DFT results

Task: estimate the PBEsol result for AgGaSeTe (P4mm, no. 99).
Answer: volume per atom 21.4 Å3/atom

Task: estimate the PBEsol result for ordered Sn0.125Si0.375Ge0.5 (Cm, no. 8) (-1.5% biaxial strain in the (100) plane).
Answer: average DOS within approximately ±0.2 eV of the Fermi level 0.080 states/eV per atom, strain energy 5.946 meV atom⁻¹ and average in-plane stress (σxx + σyy)/2 (tensile > 0) -2.729 GPa

Q: What does PET-OMat-S (machine-learned potential) give for fluorite-type nickel disilicide?
A: The lowest optical phonon frequency at Γ (imaginary shown as negative) is 292.0 cm⁻¹.

Q: What does PBEsol give for calcium chloride (Fm-3m, no. 225)?
A: The lowest optical phonon frequency at Γ (imaginary shown as negative) is 159.1 cm⁻¹, the mean electronic dielectric constant ε∞ is 3.223, the orientationally averaged refractive index in the long-wavelength limit is 1.795 and the Δn (ne − no) is 0.000.
Experiment gives CaCl2 (hydrophilite, Pnnm) a refractive index of 1.605 (at 589 nm).

Q: What does PBE give for Ag2Ni3Sn2 (C2/m, no. 12) (+1.5% uniaxial strain along [010])?
A: The average DOS within approximately ±0.2 eV of the Fermi level is 0.646 states/eV per atom, the strain energy is 0.891 meV atom⁻¹ and the σ_uniaxial (tensile > 0) is 1.046 GPa.

Task: estimate the PBE result for aluminum antimonate (P3_121, no. 152) (+3% biaxial strain in the (0001) plane).
Answer: volume per atom 17.2 Å3/atom

Q: What does PBE give for ZrSnSe4 (P-4m2, no. 115) (at 1 GPa)?
A: The volume per atom is 25.4 Å3/atom.

Task: estimate the PBEsol result for ordered Li2Zr0.5Ti0.5SiO5 (P4mm, no. 99).
Answer: theoretical E_gap 3.29 eV

Q: What does PBE+D3(BJ) give for gray selenium (Se)?
A: The theoretical E_gap is 0.40 eV.
In experiments on Se (P3221), the band gap is 1.8 eV (grey (trigonal)).

Task: estimate the WC result for D022 titanium trialuminide.
Answer: average DOS within approximately ±0.2 eV of the Fermi level 0.447 states/eV per atom and average electron speed at the Fermi level 4.534 10⁵ m/s

Task: estimate the HSE06@PBE result for ordered W0.75Mo0.25Se2 (P-6m2, no. 187).
Answer: theoretical E_gap 1.22 eV

Task: estimate the PBE result for GaYP2 (P3m1, no. 156) (remark: doubtful).
Answer: static relative permittivity 14.8